## Rh(C2H4)2(2,4-pentanedionate) adsorbed on Rh(111) with a precoverage of 7.6 O per nm², 1.57 nm² cell, acac: acetylacetonate
rev-vdW-DF2 results
remark: the layer has a lower arrangement that the search missed
length of the longest Rh-C bond within the adsorbed species: 2.16 angstrom
longest carbon-carbon bond length in the adsorbate: 1.50 angstrom
Rh–O bond length in the adsorbate: 2.03 angstrom
length of the longest C-O bond within the adsorbed species: 1.29 angstrom